First-principles data

compound; system; method; remark; result
Si2H6_ads + Cl_ads → SiH3SiH2_ads + HCl_ads on the NiSi(010) surface (axes b < a < c) terminated by both Ni and Si; -; harmonic transition-state theory on rev-vdW-DF2; "this method missed its lab check on barriers; an adsorbate has partly split; the barrier may be far too high, as the path may not begin at the reactant's lowest pose"; "log10 of the forward rate constant in s⁻¹ (200 °C, per site at unit coverages) 0.4; log10 of the forward rate constant in s⁻¹ (300 °C, per site at unit coverages) 2.6; log10 of the forward rate constant in s⁻¹ (400 °C, per site at unit coverages) 4.2"
the reaction SiH(CH3)3* → Si(CH3)3* + H* on Ir(111) precovered with 7.8 Cl per nm²; 1.03 nm² cell; harmonic transition-state theory on r²SCAN+rVV10//rev-vdW-DF2; "the same calculation in rev-vdW-DF2 missed its lab check on clean surfaces' barriers; the search may have missed a lower arrangement of the layer; may be too fast, as any rise to the separated fragments isn't counted"; "log10 of the forward rate constant in s⁻¹ (200 °C) 7.5; log10 of the forward rate constant in s⁻¹ (300 °C) 8.0; log10 of the forward rate constant in s⁻¹ (400 °C) 8.3"
the reaction CH3OH* → CH3O* + H* on Mo(321) precovered with 1.8 acac per nm²; 1.67 nm² cell, acac: acetylacetonate; harmonic transition-state theory on optB88-vdW//rev-vdW-DF2; "the same calculation in rev-vdW-DF2 missed its lab check on clean surfaces' barriers; the layer has a lower arrangement that the search missed"; "log10 of the forward rate constant in s⁻¹ (200 °C) 8.9; log10 of the forward rate constant in s⁻¹ (300 °C) 9.6; log10 of the forward rate constant in s⁻¹ (400 °C) 10.1; log10 of the backward rate constant in s⁻¹ (300 °C, per site at unit coverages) -6.2"
reaction Ru(C2H5)Cp(CO)2* → Ru(CH3CH)Cp(CO)2* + H* on Ru(10-11); -; harmonic transition-state theory on RPBE//rev-vdW-DF2; the barrier may be far too high, as the path may not begin at the reactant's lowest pose; "log10 of the forward rate constant in s⁻¹ (200 °C) 8.7; log10 of the forward rate constant in s⁻¹ (300 °C) 9.5; log10 of the forward rate constant in s⁻¹ (400 °C) 10.2; log10 of the reaction probability per collision from the gas (300 °C) -3.7"
the reaction SiH3CH3* → SiH2CH3* + H* on Si-terminated tetragonal MoSi2(112) precovered with 4.0 PF3 per nm²; 1.24 nm² cell; harmonic transition-state theory on RPBE//rev-vdW-DF2; "the surface itself rearranges; the layer rearranges into a lower form than its reference; the layer has a lower arrangement that the search missed; counts from the reactant's rearranged layer; the top may be too high, as its layer is in a higher form than the reactant's; the search may have missed a lower arrangement of the layer; only an estimate, as no saddle converged; the reactant is unbound in this method, so this means little"; "log10 of the forward rate constant in s⁻¹ (200 °C) 0.3; log10 of the forward rate constant in s⁻¹ (300 °C) 2.4; log10 of the forward rate constant in s⁻¹ (400 °C) 3.8"
the reaction SiOC(CH3)(CHC(CH3)(O))* → acac* + Si* on Rh(100); acac: acetylacetonate; harmonic transition-state theory on rev-vdW-DF2; "this method missed its lab check on barriers; the barrier may be too low, as DFT didn't follow the whole path"; "log10 of the forward rate constant in s⁻¹ (200 °C) 7.6; log10 of the forward rate constant in s⁻¹ (300 °C) 8.5; log10 of the forward rate constant in s⁻¹ (400 °C) 9.2; log10 of the backward rate constant in s⁻¹ (300 °C, per site at unit coverages) 6.7"
dissociation of Mo(PF3)5* into Mo(PF3)4* and PF3* on Mo/N-terminated β-Mo2N(001); -; harmonic transition-state theory on RPBE//rev-vdW-DF2; "the path may rise further; a lower path, on which other bonds change too, may exist; only an estimate, as no saddle converged"; "log10 of the forward rate constant in s⁻¹ (200 °C) 2.9; log10 of the forward rate constant in s⁻¹ (300 °C) 4.6; log10 of the forward rate constant in s⁻¹ (400 °C) 5.7; log10 of the backward rate constant in s⁻¹ (300 °C, per site at unit coverages) -8.6"
cleavage of AlI3* into AlI2* and I* on NiAl(110) with Al/Ni termination and 3.0 preadsorbed EtCp per nm²; 1.64 nm² cell; harmonic transition-state theory on r²SCAN+rVV10//rev-vdW-DF2; "the same calculation in rev-vdW-DF2 missed its lab check on clean surfaces' barriers; an adsorbed state may be short-lived; it may split as it lands; the saddle has no imaginary mode on a rigid slab; may be too fast, as any rise to the separated fragments isn't counted"; "log10 of the forward rate constant in s⁻¹ (200 °C) 0.5; log10 of the forward rate constant in s⁻¹ (300 °C) 2.6; log10 of the forward rate constant in s⁻¹ (400 °C) 4.0"
dissociation of adsorbed RuCl into adsorbed Ru and adsorbed Cl on Al/Ru-terminated RuAl(110); -; harmonic transition-state theory on r²SCAN+rVV10//rev-vdW-DF2; "the same calculation in rev-vdW-DF2 missed its lab check on barriers; the slab's lower magnetic state isn't used"; "log10 of the forward rate constant in s⁻¹ (200 °C) 6.5; log10 of the forward rate constant in s⁻¹ (300 °C) 7.6; log10 of the forward rate constant in s⁻¹ (400 °C) 8.3; log10 of the backward rate constant in s⁻¹ (300 °C, per site at unit coverages) 10.0"
Ni(CH2CHCH2)* + H* → Ni* + CH3CHCH2* on Ni2Al3 (10-11), Al-terminated surface; -; harmonic transition-state theory on optB88-vdW//rev-vdW-DF2; "the same calculation in rev-vdW-DF2 missed its lab check on barriers; the surface itself rearranges; the saddle is only one stage's, and another may be higher; DFT didn't follow the whole path"; "log10 of the forward rate constant in s⁻¹ (200 °C, per site at unit coverages) -2.2; log10 of the forward rate constant in s⁻¹ (300 °C, per site at unit coverages) 0.3; log10 of the forward rate constant in s⁻¹ (400 °C, per site at unit coverages) 2.0"
elementary step AlH(CH3)Cl* → Al(CH3)Cl* + H* on the Al/Cu-terminated θ-CuAl2(101) surface; -; harmonic transition-state theory on optB88-vdW//rev-vdW-DF2; the same calculation in rev-vdW-DF2 missed its lab check on barriers; "log10 of the forward rate constant in s⁻¹ (200 °C) 12.1; log10 of the forward rate constant in s⁻¹ (300 °C) 12.4; log10 of the forward rate constant in s⁻¹ (400 °C) 12.6; log10 of the backward rate constant in s⁻¹ (300 °C, per site at unit coverages) 11.1; log10 of the reaction probability per collision from the gas (300 °C) 0.0"
reaction Al(CH3CH(CH2)CH3)2* + ZrBr4* → Al(CH3CH(CH2)CH3)2Br* + ZrBr3* on Al-terminated D023-ZrAl3(110); -; harmonic transition-state theory on r²SCAN+rVV10//rev-vdW-DF2; "the same calculation in rev-vdW-DF2 missed its lab check on barriers; further bonds break past the saddle"; "log10 of the forward rate constant in s⁻¹ (200 °C, per site at unit coverages) 4.5; log10 of the forward rate constant in s⁻¹ (300 °C, per site at unit coverages) 6.0; log10 of the forward rate constant in s⁻¹ (400 °C, per site at unit coverages) 7.1; log10 of the backward rate constant in s⁻¹ (300 °C, per site at unit coverages) 10.5"